Computed values

K2CP2 (C2/m) by RPA@r²SCAN => formation energy -0.24 eV per atom
W6Ni7 (R-3m) by GGA-PBEsol => formation energy -0.04 eV per atom
Mo2AsP (Pmm2) by MACE-MPA-0 (machine-learned potential) => formation energy -0.42 eV per atom
MgZrN2 (I4_1/amd) by r²SCAN => formation energy -1.67 eV per atom
Y3Os2Au (P4/mmm) by HSE => formation energy -0.41 eV per atom
Ca3Ga3Si2SbO14 (P321) by TM (remark: doubtful: it includes the strain energy of another functional's geometry) => formation energy -2.57 eV per atom
GeSi10C3 (R3m) by rev-vdW-DF2 => formation energy 0.59 eV per atom
BaZn2Si (P6_3/mmc) by r²SCAN => formation energy -0.20 eV per atom
MnNi7 (P-6m2) by PET-OMat-S (machine-learned potential) => formation energy -0.04 eV per atom
Ta3W3Cr2 (Immm) by MACE-MPA-0 (machine-learned potential) => formation energy -0.03 eV per atom
Hf3NbCu4 (P4/mmm) by r²SCAN (remark: doubtful) => formation energy -0.03 eV per atom
GeS (Pmma) by HSE06+D3(BJ) (remark: doubtful: it includes the strain energy of another functional's geometry) => formation energy -0.31 eV per atom; vs measured: GeS (Pnma): formation enthalpy -69 kJ/mol (298 K)
UNiSb (P63/mmc) by GGA-PBEsol => formation energy -0.21 eV per atom
MnFe15 (Pm-3m) by MACE-MPA-0 (machine-learned potential) => formation energy 0.02 eV per atom
MnNi8Cu2 (C2/m) by PET-OMat-S (machine-learned potential) => formation energy -0.02 eV per atom
TiPdNiGa (F-43m) by PET-OMat-S (machine-learned potential) => formation energy -0.55 eV per atom